Simulation summary

crystal & case & method & remark & result \\
\hline
amorphous Ga-Zn oxide (Ga:Zn = 1:2) & Zn atom (bonded to 4 O; 3.74 Å from the defect) at interstitial H (charge -1; as H on metal; nearest metals Zn at 1.7 Å, Zn at 1.8 Å, Zn at 1.9 Å, Zn at 2.6 Å and Zn at 3.3 Å) & HSE06 on r2SCAN geometries & such values missed their lab check; a learned potential made the glass; usually not the lowest form at this charge; the sign means little, as η is near 1 & electric quadrupole interaction constant C_Q(⁶⁷Zn) -18.2 MHz \\
vacuum-separated Hf0.5Zr0.5O2 (211) slab containing 5 cation planes and constructed from the antipolar orthorhombic structure (space group Pbca) & orientation referred to a 10.0 Å × 5.2 Å × 5.1 Å cell, cation planes alternately Hf and Zr, 4 surface O replaced 1:1 with NH per 90 Å² on each face & one-shot HSE06 on r2SCAN+rVV10 orbitals and geometries & not checked against measurements; sensitive to the arrangement of H; the k-mesh can miss a band edge & electron affinity from the bulk band edge for the surface with the higher vacuum level 1.64 eV; electron affinity (EA) based on the bulk conduction band edge, on the side where the vacuum level is lower 1.60 eV \\